Computed values

formula  space group  theory  ΔE_f [eV/atom]
CaFe₄N₄  #87  r2SCAN meta-GGA  -0.38
Ga₂MgS₄  #82  r2SCANh  -1.11
IrO₅Y₂  #2  r2SCAN meta-GGA  -2.61
SnOS  C2/c  r2SCAN+rVV10  -1.05